Simulation summary

(1-12)-oriented ordered GeSe₀.₂₅S₀.₇₅ surface (P-1), top layer SeS, then 2 S, from the bulk band edges; r2SCAN+rVV10; EA 4.1 eV
(010)-oriented SnAl₂S₄ surface (Cccm), top layer a half layer of Sn, then S; r2SCAN; surface energy σ 0.1 J/m2
LiNbCl6 (R-3), W on Nb's site; r2SCAN+rVV10 with HSE06 band edges (remark: The perfect crystal gains by a distortion that a defect or a carrier set off in another calculation, so it is probably unstable at 0 K, and these numbers are for the undistorted form); emission linewidth at 300 K for hole capture by the 0 charge state 0.43 eV
(001)-oriented SrZnCrP₂O₈ surface (P-1), top layer Sr, then O; r2SCAN+U; local magnetic moment of the topmost Cr atoms 3.06 Bohr magnetons
(211)-oriented A15 AuNb₃ surface, top layer Nb, then NbAu; r2SCAN; surface energy σ 2.2 J/m2
orthorhombic inverse perovskite Sr₃SiO, B_Si, in the growth environment that most promotes this defect; r2SCAN+rVV10 with HSE06 band edges; defect formation energy E^f for a mid-gap Fermi level 2.46 eV
(11-21)-oriented InNiLa surface (P-62m), top layer 2 Ni, then 2 La; r2SCAN; workfunction 3.1 eV
sulvanite-type Cu3NbS4, Tm on Cu's site; r2SCAN with HSE06 band edges; non-4f unpaired-electron count for net charge +2 0.00; non-4f unpaired-electron count for net charge +1 1; non-4f unpaired-electron count for net charge 0 0.00; non-4f unpaired-electron count for net charge -1 1
ordered CdSe₀.₇₅S₀.₂₅ (Pmn2₁), Se_Cd, site at 0 0.83 0.48, multiplicity 2, Wyckoff letter a; r2SCAN+rVV10 with HSE06 band edges (remark: further charges may be stable); emission FWHM at 300 K for electron capture in charge state +1 0.38 eV
(101)-oriented SnFeZnO₄ surface (Imma), top layer a half layer of Fe, then Zn; r2SCAN; perpendicular relaxation of the outermost iron atoms away from the slab's central plane -0.14 Å
(100)-oriented body-centered cubic Au surface, top layer Au, then Au; r2SCAN; perpendicular relaxation of the outermost gold atoms away from the slab's central plane -0.06 Å
C10H14N8O4S2 (P21/c), H vacancy, site 4e at 0.43 0.11 0.42; DD-RSH-CAM; (2+/+) double donor level above the valence band 0.15 eV; (2+/+) double donor level below the conduction band 6.87 eV; (+/0) donor level above the valence band 1.37 eV; (+/0) donor level below the conduction band 5.64 eV; (0/−) acceptor level above the valence band 3.85 eV; (0/−) acceptor level below the conduction band 3.17 eV